Calculated properties

Compound & Space group & System & Method & Remark & Result \\
\hline
NbSi2 & P6222 & off-center N on Si's site & LAK + defect scattering theory & not checked against measurements & orientationally averaged specific residual resistivity (dilute limit) 74.7 μΩ cm per at.% \\
4H-carborundum & - & Al(Si)–Cl(C) center, 4H polytype, charge +1, spin 1/2, on the hexagonal site of C and the hexagonal site of Si, about Cs symmetry, nucleus: Al with 3 C at 1.91 Å and 1 Cl at 2.30 Å, part of the defect, 3.88 Å from the atom with the most spin & HSE06 & the isotropic part lacks core polarization & ²⁷Al isotropic hyperfine coupling constant 0.72 MHz; ²⁷Al anisotropic hyperfine constant b (A∥ = a + 2b) 0.11 MHz \\
As–As bonded As dangling bond with two further Ga back-bonds, close to the Al2O3-on-As-terminated GaAs(001) interface & - & 1.6 Å into the GaAs from interface 2, the lower As-terminated (001) face of GaAs against Al2O3, total charge 0, reaction: among the atoms of As-H + HF, a step that breaks As-H, As-H, Ga-As and Al-F and forms As-As, As-H, Ga-H, Al-F, O-Al and Al-F & r2SCAN & one path at one site in one model; an end point may not be fully relaxed; the path dips below its start; not checked against measurements & total-energy change from initial to final state 0.50 eV \\
beta-gallia & - & Au(Ga) defect, on the Ga site with 6 O neighbours at a mean 2.00 Å, net spin 1 μB at charge +1 and 0 μB at charge 0 & r2SCAN + one-dimensional multiphonon theory with HSE06 coupling & other routes probably dominate; depends on where the coupling is taken; such values missed their lab check badly, and real capture can be far faster & σn (direct multiphonon, 300 K, q = +1) 1.7e-15 cm² \\
O interstitial near the Si4O5N2–Si(001) interface & - & 0.1 Å into the amorphous Si4O5N2 from interface 1, bonded to 2 Si at charge 0, bonded to 2 Si at charge -2 & HISS & one site in one model; shallow levels aren't counted & stable charge state throughout the Si band gap 0.00 e \\
gaseous SeCl(OtBu) & - & name: (tert-butoxo)chloroselenium & G0W0@ωB97X-D3(BJ)//ωB97X-D3(BJ) & - & negative of the energy of occupied level 13 relative to vacuum, counted from the highest, degenerate levels grouped 18.4 eV \\
dimer-reconstructed Si0.5Ge0.5(100) bearing OH on Si and H on Ge in all dimers, in an alternating left-right pattern along the row & - & F atom (in C4F6; bonded to C; F-C 1.39 Å; one of 3 alike) of reacted hexafluorobutadiene (inserted into a surface Ge-Si bond), coverage 0.82 per nm² & PBEsol ΔSCF on r2SCAN+rVV10 geometries & not checked against measurements; one random arrangement of the alloy; other products may be lower & core-level F 1s binding-energy shift relative to F bonded to C in gaseous C4F6, a mean over 6 such atoms -3.20 eV \\
the gas-phase dissociative ionization e⁻ + Sc(NEtMe)2(OH) → Sc(NEtMe)(OH)⁺ + NEtMe + 2 e⁻ & - & - & ωB97M-V//ωB97X-D3(BJ) & not checked against measurements & thermochemical threshold at 0 K 8.95 eV \\
EtSH adsorbed on fluorinated hexagonal La2O3(0001), with 15.0 F per nm² & - & coverage 0.83 per nm², intact & r2SCAN+rVV10 & not checked against measurements; one of several forms of this termination; the surface is metastable, as it has a lower form & adsorption energy (negative if bound) -0.72 eV \\
copper dialuminide (CuAl2) & I4/mcm, No. 140 & off-center substitutional Cl on the Al site, θ phase structure, 96-site supercell & r2SCAN & the lone Cl has another site of nearly the same energy & middle eigenvalue of the elastic dipole Pij 11.1 eV; max. elastic dipole eigenvalue P_max 13.3 eV \\
the Σ5 (210)[001] symmetric tilt grain boundary in fcc Ir & - & pulled along its normal at 0 K with the lateral lattice held, 30-site bicrystal 3.9 Å across at its narrowest with boundaries 13 Å apart, 450 eV cutoff & RPBE & not checked against measurements; less sure, as a step didn't converge; a rearranged structure's, as it gave way in part first, so it may depend much on the loading steps; usually a few % past an instability & ideal tensile strength (ITS, max. normal stress) 27.5 GPa \\
clean Cu(111) & - & surface Cu atom (bonded to 9 Cu, and to O of the adsorbate; 0.1 Å above the adsorbate-free surface's top heavy atom; one of 4 alike) beside the adsorbed product of the step O2 → O* + O* (O2 dissociates at its O-O bond), coverage 1.14 per nm² & PBEsol ΔSCF on r2SCAN+rVV10 geometries & the product may have lower forms & Cu 2p3/2 BE (vs. EF, one-point calibration to experiment) 932.42 eV; XPS chemical shift of Cu 2p3/2 from the substrate component -0.39 eV \\
solid C20H44Cl2N4Si2 (SMILES CC(C)(C)N1CCN(C(C)(C)C)[Si]1(Cl)[Si]1(Cl)N(C(C)(C)C)CCN1C(C)(C)C) & - & molecular crystal, space group P21/c, 4 formula units per primitive cell & r2SCAN+rVV10//rev-vdW-DF2 & the same calculation in rev-vdW-DF2 missed its lab check on differences between like compounds & sublimation energy excluding zero-point and thermal contributions 147.3 kJ/mol; enthalpy of sublimation at 298 K, estimated as the static sublimation energy minus 2RT 142.4 kJ/mol \\
elemental silicon (Si) & - & N(Si)–Ni(i) center, net spin 1 μB at charge 0 and 0 μB at charge -1 & DD-r2SCAN & - & total mass-weighted distortion ΔQ (0/-1) 1.66 amu^½ Å; max. atomic displacement, 0/-1 0.11 Å \\
initially bare NbN(100) after replacing 5.2 N per nm² with O & - & removal of one surface atom as NbO2(g), 0.78 nm² cell & rev-vdW-DF2//r2SCAN+rVV10 & not checked against measurements; an upper bound; the slab may be too thin & energy of removal at the most favourable site found, using surface ligands where any are needed 6.78 eV \\
a-GaZnO (Ga:Zn = 1:2) & - & O atom (bonded to 2 Ga and 2 Zn; 2.60 Å from the defect) at an O vacancy holding one H (charge -1; as H on metal; the missing O was bonded to 2 Ga and 1 Zn; nearest metals Zn at 1.8 Å, Ga at 1.9 Å, Ga at 2.1 Å, Zn at 2.7 Å and Ga at 3.4 Å) & HSE06 on r2SCAN geometries & such values missed their lab check; a learned potential made the glass; metals trap two of the electrons, and in HSE06 such forms are almost never as stable as charge +1 & ¹⁷O QCC (C_Q) 2.88 MHz \\